DFT results

crystal, symmetry, system, method, remark, result
gaseous IrFCl3, -, name: trichlorofluoroiridium, binary-encounter-Bethe (BEB) theory on Hartree-Fock orbitals with an ωB97M-V threshold, not checked against measurements; its ionization threshold is unsure; Hartree-Fock's electronic state may differ from DFT's, "kiz (Maxwellian, Te = 2 eV) 1.3e-16 m³/s; kiz (Maxwellian, Te = 3 eV) 1.5e-15 m³/s; kiz (Maxwellian, Te = 5 eV) 1.3e-14 m³/s; kiz (Maxwellian, Te = 10 eV) 7.8e-14 m³/s"
BaTiO3 crystallized in a perovskite lattice, -, "(001) film at -1% biaxial strain, space group Cm", DFT (PBEsol), not checked against measurements; functionals give different space groups, "lowest optical phonon frequency at q = 0 (20-atom cell, no non-analytic correction) 100 cm^-1; highest Γ-point optical phonon frequency (20-atom cell, without LO-TO splitting) 772 cm^-1"
diamond-cubic Ge, Fd-3m, "B on Ge's site next to interstitial F, in its lowest form at each charge", hybrid DFT (HSE06), the pair may not be bound, "formation energy change ΔE_form at the VBM for defect charge -2 and a -1.5% hydrostatic change in cell volume -99 meV; E_f(ε) − E_f(0) for charge state q = -2 with EF at the VBM, biaxial strain ε = -2% in the (001) plane, most favorable orientation -381 meV; change in defect formation energy at -1% strain under uniaxial stress along [110] for charge state -2, most favorable orientation, Fermi level at the VBM -180 meV"
hydrogenated amorphous silicon carbonitride (SiCN:H) with 39% H (modelled as Si36N22C28H54), -, "reaction Si-N + H2 → Si-H + H-N of one molecule with one Si-N bond, at one 1.73 Å bond picked as typical, with the attacked Si bonded to 2 N and 2 C, and the leaving N to 1 H and 2 Si at angles of 121° and 123° to the bond, in the product", r2SCAN+rVV10, the glass is a bond-switching model, QTAIM charge of the attacked Si center 2.83 e; Bader charge on the leaving N atom -1.64 e; Bader charge on the attacking H atom of the molecule -0.67 e; net Bader charge on the transferring H 0.44 e
oxidation of the Ge–Si bond in SiGe (modeled by the cluster Ge(SiH3)(OH)2-SiH3) by H2O2 combined with NH3 in aqueous solution, -, "3 further explicit waters, etchant at 1 mol/L, its parts already together, multistep oxidation", PBE0-D3(BJ)/SMD//B3LYP-D4, this method missed its lab check, "reactant-complex free energy at 25 °C, referenced to the free reactants 14.8 kJ mol⁻¹; G(TS1) − G(separated reactants) for Si–O bond formation with H transfer at 25 °C 37.2 kJ mol⁻¹; ΔG(IM1) vs. separated reactants (bond intact, 25 °C) 26.8 kJ mol⁻¹; Gibbs free energy of TS2 (Ge–Si bond cleavage) relative to the separated reactants at 25 °C 49.0 kJ mol⁻¹; G_IM2 − ΣG(isolated reactants) at 25 °C (bond-cleaved intermediate with the vacated site unoccupied) 26.9 kJ mol⁻¹; Gibbs energy of the third transition state relative to the separated reactants (Ge-O forms, Si-O forms and O-O breaks, 25 °C) 70.8 kJ/mol"
monoclinic hafnia, -, "Ni_Hf center, charge -2, spin 1, about C1 symmetry, nucleus: Hf with 7 O at 1.97 to 2.28 Å, 3.78 Å from the atom with the most spin", DD-PBE0 on HSE06 geometries, -, Voronoi atomic spin population ρ 0.004 electrons
gaseous CrO2Cl, -, name: chlorodioxochromium, ωB97X-D3(BJ), -, distance from central Cr to ligand O 1.550 Å; Cr–Cl distance 2.124 Å; Cl–Cr–O valence angle 121 °; O–Cr–O angle 116 °
substitutional P on Al sites at the Σ5 (310)[001] STGB in L1₂ Al3Sc, -, 0.95 solute atoms per nm², r2SCAN + Landauer transport, this method missed its lab check on pure metals' clean boundaries; may not be converged, ΔγGB (specific resistance change from the clean GB) 0.22 fΩ m²; specific resistance 2.02 fΩ m²; average electron reflection coefficient 53.8 %; Landauer conductance divided by cross-sectional area 0.2671 ×10¹⁵ S/m²
polar orthorhombic (space group No. 29) ZrO2 co-substituted with Gd (6.25% of cation sites) and Sc (6.25% of cation sites) plus compensating O-site vacancies (3.12% of O sites), -, "stress-free, one quasi-random Zr28Gd2Sc2O62 cell, uniform polarization reversal with the polar and spacer layers swapping roles", r2SCAN+rVV10, a more distorted form of the stress-free polar phase is lower, mean anion–cation relative displacement 0.459 Å; effective charge of an anion over its travel -1.99 e
junction of two fcc Rh(111) electrodes with 12.4 S atoms per nm² between them, -, "listed from the bottom up, close-packed rows parallel, the two leads twinned", DFT (PBEsol), the same calculation in r2SCAN missed its lab check; an idealized interface; the parted faces rebuild; a lower structure may exist, smallest work of separation among the possible fracture planes 1.01 J/m2
amorphous InGaZnO4 (a-InGaZnO4), -, "O atom (bonded to 1 In, 1 Ga and 1 Zn; to 1 In, 1 Ga and 2 Zn without the defect; 2.83 Å from the defect) at an O vacancy (charge +2; the missing O was bonded to 3 In and 1 Zn; nearest metals In at 2.2 Å, In at 2.4 Å, Zn at 2.5 Å, In at 2.5 Å and Zn at 3.1 Å)", LAK on r2SCAN geometries, such values missed their lab check; a learned potential made the glass, C_Q(¹⁷O) 4.27 MHz
gas-phase dissociative ionization e⁻ + Mn(iPr-amd) → Mn + iPr-amd⁺ (rearranged) + 2 e⁻, -, "iPr-amd: N,N'-diisopropylacetamidinato", r2SCAN-D4//ωB97X-D3(BJ), not checked against measurements, thermodynamic energy threshold E_thr at 0 K 8.84 eV
COH on Si/Ti-terminated Ti5Si3(0001), -, -, RPBE//rev-vdW-DF2, the same calculation in rev-vdW-DF2 missed its lab check; the program warned about an electronic state, "ΔE_form with CH4, H2O and H2 gases as the energy reference 1.66 eV"
O on N's site in a stack of monoclinic HfO2(010) between TiN(001) electrodes with 3.7 more O per nm², -, "4.2 Å inside the electrode from interface 1, at a site bonded to 6 Ti, 9.4×10¹³ per cm²", DFT (r2SCAN), one site in one model; only its sign was checked against measurements, "ΔΦe, positive for increasing effective work function 0.03 eV"
gas-phase dissociative electron attachment e⁻ + WCl5(NEtMe) → WCl4(NEtMe) + Cl⁻, -, -, ωB97M-V//ωB97X-D3(BJ), not checked against measurements; far from the other functionals, thermodynamic energy threshold E_thr at 0 K -1.62 eV
beta-Si3N4, P63/m, "Y on Si's site, charge -2, spin 1/2, about Cs symmetry, nucleus: Si with 4 N at 1.62 to 1.76 Å, 3.07 Å from the atom with the most spin, mean of 2 alike", r2SCAN on HSE06 geometries, this charge is never the stable one, Voronoi atomic spin population ρ 0.013 electrons
monoclinic (P21/c) HfO2 with Mg on 6.25% of the cation sites and compensating vacancies on 3.12% of the O sites, -, "clamped to the polar phase's (111) plane at +2% biaxial strain, in its own lowest orientation, one quasi-random Hf30Mg2O62 cell", r2SCAN+rVV10, -, "volume per cation site 33.20 Å3; σin-plane, mean (+ tensile, − compressive) -2.3 GPa"
silicon-I, -, "Mn_Si center, charge 0, spin 3/2, about C3v symmetry, nucleus: Si with 4 Si at 2.33 to 2.36 Å, 3.85 Å from the atom with the most spin, mean of 3 alike", hybrid DFT (HSE06), may be spin-contaminated, Voronoi atomic spin population ρ 0.000 electrons; atomic s spin population ρs (PAW sphere) 0.001 electrons; p-orbital spin population in the atom's PAW sphere -0.003 electrons; integrated d spin density inside the atomic PAW sphere 0.001 electrons
Co substituting for Ru at the Σ3 (112)[1-10] symmetric tilt grain boundary in CsCl-type RuAl, -, 2.29 solute atoms per nm², DFT (PBEsol), the functionals differ on the solute's moment, magnetic moment at the Co solute site 0.93 μB
amorphous In-Ga-O with In:Ga = 3:1, -, "O atom (bonded to 3 In and 1 Ga at 1.91 to 2.58 Å), defect-free, quenched sample 2", r2SCAN with semicore states, such values missed their lab check; a learned potential made the glass, C_Q(¹⁷O) -2.35 MHz
complex of one oxygen vacancy and 2 fluorine atoms near the a-HfO2/a-InGa3Zn2O8 interface, -, 1.0 Å into the amorphous HfO2 from interface 1, DFT (r2SCAN), one site in one model; includes a wider rearrangement of the stack; a lower structure may be missing; not checked against measurements, "interstitial-F binding energy (positive if bound) relative to 2 separate F_i 4.0 Å into amorphous HfO2, Fermi energy at the a-InGa3Zn2O8 VBM 0.34 eV; binding energy of 2 F atoms relative to separate interstitials 4.0 Å into amorphous HfO2 (positive if bound), Fermi level in the middle of the amorphous InGa3Zn2O8 band gap 2.24 eV; EB (bound if positive) relative to 2 separate interstitial F atoms at 4.0 Å in a-HfO2, for EF = E_CBM(a-InGa3Zn2O8) 2.24 eV"
"aqueous TaO(OH)2-OTaO(OH)2 + H2PO4⁻ reaction (Ta–O cleavage, Ta2O5 cluster model)", -, "3 further explicit waters, etchant at 1 mol/L, an alternative to the lowest path found, a path on which the metal first binds the new group", ωB97M-V/C-PCM//B3LYP-D4, "this method missed its lab check; rough, as a constrained structure stands in for a saddle; the metal has fewer neighbors than in many solids, so may react far more easily than its film; the metal may hold too few waters; ωB97M-V's barriers on metals are below measured ones; forms with a further bridge, which can be much lower, were left out", largest free energy barrier at 25 °C measured from the reactants or any preceding minimum 106.2 kJ mol⁻¹
"sphalerite-type ZnS(110) with a 2:1 mix of molecular and dissociated (SH + H) H2S, totaling one molecule per surface Zn", -, "band of the torsion of SH2 bonded to Zn (2 modes per cell), 1.2 nm² cell", rev-vdW-DF2, not checked against measurements, IIR per cell (E ⊥ surface) 4.4 km/mol
cubic tungsten, Im-3m, Ag_W at the (112) CTB, DFT (r2SCAN), -, "Q_Bader(Ag), site nearest the fault plane -0.51 e; d_min(Ag–X) at the site nearest the fault plane, X = any neighboring atom 2.772 Å; Bader charge on Ag in the bulk-like region far from the fault -0.50 e; nearest-neighbor distance of Ag far from the fault 2.79 Å; defect relaxation volume away from the fault, in the bulk-like region 1.0 Å3"